First-principles data

amorphous Zn48Al38Sn14 oxide
functional: r2SCAN with HSE06's shift
remark: a learned potential made the glass
n(633 nm): 1.883

amorphous Al2O3-In2O3-SnO2 (molar ratio 30.2:28.6:41.3)
functional: r2SCAN with HSE06's shift
remark: a learned potential made the glass
n(633 nm): 1.939